Calculated properties

Compound & Space group & Theory & Remark & Result \\
\hline
MnMo$_{4}$ & R$\bar{3}$m, no. 166 & DFT (PBEsol) & not the ground state & C$_{13}$ 150.2 GPa; C$_{33}$ 387.5 GPa; C$_{44}$ 117.0 GPa; largest single-site spin moment (m$_{max}$) 1.010 μB; ν$_{H}$ 0.283; longitudinal wave velocity of the polycrystalline aggregate 6.030 km/s \\
SrIrCuZn & R3m & HSE06 hybrid DFT & - & C$_{13}$ 21.18 GPa; C$_{33}$ 97.07 GPa; C$_{44}$ 13.75 GPa; ν$_{H}$ 0.314; longitudinal wave velocity of the polycrystalline aggregate 3.631 km/s; S-wave velocity of the polycrystalline material 1.889 km/s \\
HfMnAu$_{4}$ & P4/mmm, no. 123 & HSE06 hybrid DFT & - & C$_{13}$ 106.1 GPa; C$_{33}$ 239.5 GPa; C$_{44}$ 62.12 GPa; largest single-site spin moment (m$_{max}$) 4.514 μB; ν$_{H}$ 0.354 \\
Rh$_{2}$PtCoAl$_{4}$ & R$\bar{3}$m, no. 166 & DFT (PBEsol) & - & C$_{13}$ 126.1 GPa; C$_{33}$ 353.3 GPa; C$_{44}$ 48.90 GPa; largest single-site spin moment (m$_{max}$) 0.613 μB; ν$_{H}$ 0.371; longitudinal wave velocity of the polycrystalline aggregate 5.532 km/s \\
Al$_{5}$P$_{3}$As$_{2}$ & R3m, no. 160 & DFT (PBEsol) & - & C$_{13}$ 43.10 GPa; C$_{33}$ 155.8 GPa; C$_{44}$ 37.97 GPa; ν$_{H}$ 0.273; hardness (Vickers, empirical estimate) 6.520 GPa; longitudinal wave velocity of the polycrystalline aggregate 6.866 km/s \\
NaIrSe$_{2}$ & R$\bar{3}$m, no. 166 & DFT (PBEsol) & - & C$_{13}$ 36.60 GPa; C$_{33}$ 58.24 GPa; C$_{44}$ 21.09 GPa; ν$_{H}$ 0.287; longitudinal wave velocity of the polycrystalline aggregate 3.614 km/s; S-wave velocity of the polycrystalline material 1.974 km/s \\
ScZr$_{2}$Al & I4/mmm, no. 139 & DFT (PBEsol) & - & C$_{13}$ 65.72 GPa; C$_{33}$ 122.3 GPa; C$_{44}$ 63.70 GPa; isotropically averaged Drude plasma energy 4.275 eV; free-carrier plasma energy in the ab plane 4.657 eV; Drude plasma energy ħω_p along the c axis 3.384 eV \\
W$_{3}$Ta & P4/mmm, no. 123 & r2SCAN meta-GGA & - & C$_{13}$ 191.5 GPa; C$_{33}$ 488.3 GPa; C$_{44}$ 115.7 GPa; ν$_{H}$ 0.309; longitudinal wave velocity of the polycrystalline aggregate 4.979 km/s; S-wave velocity of the polycrystalline material 2.617 km/s \\
TiSi2C3 & P3m1 & HSE06 hybrid DFT & - & C$_{13}$ 91.87 GPa; C$_{33}$ 451.7 GPa; C$_{44}$ 41.76 GPa; ν$_{H}$ 0.306 \\
YInN2 & I41/amd & DFT (PBEsol) & - & C$_{13}$ 124.5 GPa; C$_{33}$ 315.3 GPa; C$_{44}$ 112.1 GPa; ν$_{H}$ 0.257; longitudinal wave velocity of the polycrystalline aggregate 6.482 km/s; S-wave velocity of the polycrystalline material 3.705 km/s \\
AgMg$_{2}$AlS$_{4}$ & I$\bar{4}$2m, no. 121 & DFT (PBEsol) & - & C$_{13}$ 56.55 GPa; C$_{33}$ 76.38 GPa; C$_{44}$ 26.81 GPa; ν$_{H}$ 0.363; longitudinal wave velocity of the polycrystalline aggregate 5.498 km/s; S-wave velocity of the polycrystalline material 2.550 km/s \\
K$_{3}$F$_{2}$Cl & P$\bar{3}$m1, no. 164 & DFT (PBEsol) & - & C$_{13}$ 19.61 GPa; C$_{33}$ 41.10 GPa; C$_{44}$ 19.51 GPa; ν$_{H}$ 0.272; longitudinal wave velocity of the polycrystalline aggregate 4.387 km/s; S-wave velocity of the polycrystalline material 2.455 km/s \\